Computed values

[GGA-PBEsol] In7GaAsSb7 in P1, neutral Ga-on-In antisite (site 3 of 7), 32-atom cell: average outward displacement of the defect's nearest neighbors = -0.122 angstrom, maximum atomic displacement in the host lattice = 0.173 angstrom
[HSE06@PBE] SrCsBr3 in Pnma, #62: theoretical direct band gap = 5.867 eV
[PET-OMAD-S (machine-learned potential)] Al2Ga2N2AsP in P2, #3, substitutional Sb impurity at the P site, 1/4 substitution: energy of substitution = 1.85 eV
[GGA-PBE] RuFeBi2O6 in R3, #146: density = 8.671 g/cm³, average distance from each atom to its closest neighbor = 2.089 angstrom, length of lattice vector a = 5.661 angstrom, cell length c = 13.89 angstrom, mean separation ⟨d⟩ between ruthenium and its 6 closest neighbors = 2.049 angstrom, mean separation ⟨d⟩ between iron and its 6 closest neighbors = 2.087 angstrom
[GGA-PBEsol] Ti3Zr2N5 in R-3m, #166, substitutional Ta impurity at the Zr site, 1/8 substitution: energy of substitution = 1.38 eV
[GGA-PBE] NbHfC2(110) slab in P4/mmm, #123, 6.9 Å thin film: density of electronic states g(E) within roughly 0.2 eV on either side of the Fermi level = 0.271 states/eV per atom
[LDA] NaBi, (110) film, about 12 Å thick ({100} on the underlying cubic axes), with Ag for the outermost Na: theoretical bandgap = 0.00 eV
[PBE+D3(BJ)] α-TeI in P-1, #2, nanosheet, 2-layer slab: theoretical direct band gap = 0.697 eV [expt.: bulk TeI (α, P-1): optical gap = 1.0 eV (powder, diffuse reflectance)]
[GGA-PBE] MnNb, (010) thin film, parent-cubic {110} orientation, thickness of about 11 Å, with replacement of the outermost manganese by iron: work function Φ = 4.21 eV
[GGA-PBEsol] VAlC2(10-10) slab in P6_3mc, #186, 5.7 Å thin film: electron affinity = 4.85 eV
[MACE-MPA-0+D3(BJ) (machine-learned potential)] 2H-WSe2, substitutional Cl impurity at the Se site, +4.5% biaxial strain in the (0001) plane, 1/16 doping: energy of substitution = -0.04 eV
[HSE] TiGe3Si2N8 in Pm, #6: theoretical largest gap near EF = 3.449 eV, theoretical HOMO-LUMO gap = 3.449 eV
[GGA-PBE] Sr2CsAsCl2 in P-6m2, #187, neutral Sr on the Cs site, vs. pure elements, 24 atoms/cell (remark: doubtful: it includes the strain energy of another functional's geometry): formation energy E_f = 1.52 eV
[PBE0] Al3Mg6BS12 in Pm, #6 (remark: doubtful: it includes the strain energy of another functional's geometry): ΔE_mix vs. Pnnm Mg3B2S6 and Pnnm Mg3Al2S6 = 3.016 meV atom⁻¹
[optB86b-vdW] Mo2WSi6(001) slab in C222, #21, 6.6 Å thin film (remark: doubtful: it includes the strain energy of another functional's geometry): E_surf = 2.32 J/m^2
[rSCAN] wurtzite AlN in P63mc, (10-10) surface, 10.8 Å film: electron affinity = 2.85 eV [expt.: AlN (wurtzite, P63mc): electron affinity = 1.9 eV (298 K)]